[ωB97M-V without VV10//ωB97X-D3(BJ)] gaseous SiH3(iBu), name: isobutylsilane (remark: not checked against measurements): mean static electronic polarizability = 11.9 Å³
[ωB97M-V without VV10//ωB97X-D3(BJ)] gaseous As(vinyl)2, name: divinylarsenic (remark: not checked against measurements): mean static electronic polarizability = 13.3 Å³
[ωB97M-V without VV10//ωB97X-D3(BJ)] gaseous GaMe(OH), name: hydroxo(methyl)gallium (remark: not checked against measurements): mean static electronic polarizability = 8.19 Å³
[ωB97M-V without VV10//ωB97X-D3(BJ)] gaseous MoCp2Cl2, name: dichlorobis(cyclopentadienyl)molybdenum (remark: not checked against measurements): mean static electronic polarizability = 24.6 Å³
[ωB97M-V without VV10//ωB97X-D3(BJ)] gaseous Rh(allyl)3, name: tris(allyl)rhodium (remark: not checked against measurements): mean static electronic polarizability = 21.5 Å³
[ωB97M-V without VV10//ωB97X-D3(BJ)] gaseous ZnMe2(SMe2), name: (dimethyl sulfide)dimethylzinc (remark: not checked against measurements): mean static electronic polarizability = 15.2 Å³
[ωB97M-V without VV10//ωB97X-D3(BJ)] gaseous MoCl2(NCMe), name: (acetonitrile)dichloromolybdenum (remark: not checked against measurements): mean static electronic polarizability = 14.7 Å³
[ωB97M-V without VV10//ωB97X-D3(BJ)] gaseous IrO2Br2, name: dibromodioxoiridium (remark: not checked against measurements): mean static electronic polarizability = 13.2 Å³
[ωB97M-V without VV10//ωB97X-D3(BJ)] gaseous SiH(vinyl), name: hydrido(vinyl)silicon (remark: not checked against measurements): mean static electronic polarizability = 8.98 Å³
[ωB97M-V without VV10//ωB97X-D3(BJ)] gaseous SeH(NMe2), name: (dimethylamido)hydridoselenium (remark: not checked against measurements): mean static electronic polarizability = 9.64 Å³
[ωB97M-V without VV10//ωB97X-D3(BJ)] gaseous GeF4(py), name: tetrafluoro(pyridine)germanium (remark: not checked against measurements): mean static electronic polarizability = 13.5 Å³
[ωB97M-V without VV10//ωB97X-D3(BJ)] gaseous ZnMeBr, name: bromo(methyl)zinc (remark: not checked against measurements): mean static electronic polarizability = 9.05 Å³
[ωB97M-V without VV10//ωB97X-D3(BJ)] gaseous SiCl2(OSiMe3), name: dichloro(trimethylsiloxo)silicon (remark: not checked against measurements): mean static electronic polarizability = 17.5 Å³
[ωB97M-V without VV10//ωB97X-D3(BJ)] gaseous SbEt2, name: diethylantimony (remark: not checked against measurements): mean static electronic polarizability = 14.4 Å³
[ωB97M-V without VV10//ωB97X-D3(BJ)] gaseous InMe2(NEtMe), name: (ethylmethylamido)dimethylindium (remark: not checked against measurements): mean static electronic polarizability = 16.7 Å³
[ωB97M-V without VV10//ωB97X-D3(BJ)] gaseous Li(OH), name: hydroxolithium (remark: not checked against measurements): mean static electronic polarizability = 2.67 Å³
[ωB97M-V without VV10//ωB97X-D3(BJ)] gaseous SiF3I, name: trifluoroiodosilane (remark: not checked against measurements): mean static electronic polarizability = 8.18 Å³
[ωB97M-V without VV10//ωB97X-D3(BJ)] gaseous SbCl2(NCO), name: dichloro(isocyanato)antimony (remark: not checked against measurements): mean static electronic polarizability = 12.9 Å³
[ωB97M-V without VV10//ωB97X-D3(BJ)] gaseous SiClBrI, name: bromochloroiodosilyl radical (remark: not checked against measurements): mean static electronic polarizability = 14.9 Å³
[ωB97M-V without VV10//ωB97X-D3(BJ)] gaseous GaH3(NHMe2), name: (dimethylamine)trihydridogallium (remark: not checked against measurements): mean static electronic polarizability = 10.5 Å³
[ωB97M-V without VV10//ωB97X-D3(BJ)] gaseous CH2FO, name: fluoromethoxy radical (remark: not checked against measurements): mean static electronic polarizability = 3.13 Å³
[ωB97M-V without VV10//ωB97X-D3(BJ)] gaseous AlMe2Et, name: ethyldimethylaluminium (remark: not checked against measurements): mean static electronic polarizability = 11.7 Å³
[ωB97M-V without VV10//ωB97X-D3(BJ)] gaseous NbCl4(NHMe), name: tetrachloro(methylamido)niobium (remark: not checked against measurements): mean static electronic polarizability = 19.0 Å³
[ωB97M-V without VV10//ωB97X-D3(BJ)] gaseous CaH2, name: calcium dihydride (remark: not checked against measurements): mean static electronic polarizability = 7.06 Å³